First-principles data

Within HSE03, a (11-20) thin film of BeSiP2 (about 11 Å thick (on the ordered crystal's own axes)) is found to have a calculated band-gap energy of 0.61 eV.
The (100) surface of CuSe2 (Pnnm) (7.5 Å film) was studied in DFT-LDA, where its E_surf equals 0.70 J/m².
Substitutional phosphorus on the carbon site (site 2 of 2) in Zr2CN (P-3m1) (1 in 9) was studied in DFT-LDA, where its DOS within ~0.4 eV of EF equals 0.264 states/eV per atom.
Substitutional bromine on the tellurium site in Sn3Se2Te (P-3m1) (1 in 4) was studied in DFT (PBEsol) (remark: doubtful: it includes the strain energy of another functional's geometry), where its substitutional energy equals -0.18 eV.
Within DFT (PBEsol), K4PbI6 (Pbam) is found to have a ΔHf of -1.39 eV atom⁻¹.
Substitutional fluorine on the oxygen site (site 1 of 3) in BaSrTa2O6 (P4/mmm) (1 in 24) was studied in r2SCAN meta-GGA, where its substitutional energy equals 1.73 eV.
F substituting for O (site 3 of 4) in LuScSi2O7 (C2) (1 in 21) was studied in DFT (PBE), where its lattice parameter a equals 6.667 Å, its cell length b equals 8.856 Å, its c-axis length equals 4.788 Å, its average bond length at the dopant site (2 nearest neighbors) equals 2.088 Å and its per-atom volume change ΔV/V0 equals 2.416 %.
Within SevenNet-l3i5 (machine-learned potential), the (10-10) surface of TiSe (P63/mmc) (5.8 Å film) is found to have an E_surf of 0.42 J/m².
Within r2SCAN+rVV10, a neutral bismuth vacancy defect in BiSbO4 (Cmmm) (24-atom cell, from the pure elements) (remark: doubtful: it includes the strain energy of another functional's geometry) is found to have an E_form of 5.96 eV.
Substitutional indium on the hafnium site in HfZrO4 (Pban) (1 in 4) was studied in r2SCAN meta-GGA, where its net spin magnetic moment per cell equals 1 μ_B and its largest local spin magnetic moment μ_spin equals 0.070 μ_B.
Within DFT (PBEsol), the (11-20) surface of BaCa2S3 (P-3m1) (4.1 Å film) is found to have an ionization potential (IP) of 4.68 eV.
Within PBE+D3(BJ), an ultrathin sheet of HfSnSe4 (P2/m) (2 layers) is found to have a cleaving energy of 0.40 J/m².
The (100) surface of Ni2MnGa (I4/mmm) (7.5 Å film) was studied in DFT-LDA, where its DOS within ~0.2 eV of EF equals 0.721 states/eV per atom, its near-EF spin polarization equals -8.64 % and its largest local spin magnetic moment μ_spin equals 4.177 μ_B.
Measurements on undoped ZnSe0.5Te0.5 (alloy, F-43m) find a band gap of 2.12 eV. Within PBE0@PBE, a neutral Te-on-Se antisite in Zn2SeTe (P-4m2) (32-atom cell) is found to have a calculated widest band gap in the vicinity of the Fermi level of 2.662 eV and a calculated E_LUMO − E_HOMO of 2.662 eV.
Within DFT-LDA, the (110) surface of rock-salt NiH (6.5 Å film) is found to have a DOS within ~0.2 eV of EF of 0.659 states/eV per atom.
Within DFT (PBEsol), Ge substituting for P in a sheet of MnPTe3 (1 in 6) is found to have a work function of 4.46 eV.
Ga3AlSb2As2 (Pm) was studied in DFT (PBEsol) (remark: doubtful: the gap is so narrow that the bands may be inverted), where its directionally averaged hole effective mass (harmonic mean) equals 0.266 m_0.
Within DFT (PBE), the (010) surface of TiSiO4 (Cmmm) (9.4 Å film) (remark: doubtful: it includes the strain energy of another functional's geometry) is found to have an E_surf of 1.10 J/m².
Within DFT (PBEsol), substitutional carbon on the nitrogen site (site 1 of 2) in beta-Si3N4 (P63/m) (1 in 16) is found to have a net spin magnetic moment per cell of 1 μ_B and a largest local spin magnetic moment μ_spin of 0.356 μ_B.
Substitutional indium on the silicon site in ZrSiC2 (R3m) (1 in 7) was studied in HSE06 hybrid DFT (remark: doubtful), where its net spin magnetic moment per cell equals 0.499 μ_B and its largest local spin magnetic moment μ_spin equals 0.025 μ_B.
Within rev-vdW-DF2, the (110) surface of TiNbGa2 (Pmmm) (9.1 Å film) is found to have a work function of 4.86 eV.
KIn2Ga (F-43m) was studied in MACE-MPA-0 (machine-learned potential) (remark: doubtful: the cell and its end members may not have kept one structure), where its mixing energy relative to KIn3 and KGa3 in the Fm-3m structure equals -3.597 meV per atom.
A neutral Sc vacancy in ScInAlN3 (P3m1) (24-atom cell) was studied in DFT (PBEsol) (remark: doubtful: the moment doesn't fit the electron count, so bands are partly filled on this k-mesh), where its net spin magnetic moment per cell equals 1.798 μ_B and its largest local spin magnetic moment μ_spin equals 0.221 μ_B.
Within DFT (PBEsol), AgCu2Sn (Pmn21) is found to have an average volume per atom of 15.4 Å^3/atom.